Calculations on the reaction NH3(g) + CH3* → NH2* + CH4(g) (exchange with a surface group; the molecule's H atom bonds to the surface group's C atom, and the rest of the molecule stays on the surface) at a surface In atom next to Ga on otherwise H-terminated GaN(0001) (θ_H = 0.75 ML, neighbouring Ga site occupied by H, cell area 1.05 nm²) with transition-state theory on rev-vdW-DF2//r²SCAN+rVV10 (remark: not checked against measurements) yield a lg(r/s⁻¹) per free surface site, gas → TS, 1 Torr, 700 °C of 3.0, a lg(r/s⁻¹) per free surface site, gas → TS, 1 Torr, 900 °C of 2.9, a lg(r/s⁻¹) per free surface site, gas → TS, 1 Torr, 1100 °C of 2.8, a log10[k(700 °C)/s⁻¹], starting from the adsorbed state of 6.2, a log10[k(900 °C)/s⁻¹], starting from the adsorbed state of 7.3 and a log10[k(1100 °C)/s⁻¹], starting from the adsorbed state of 8.2.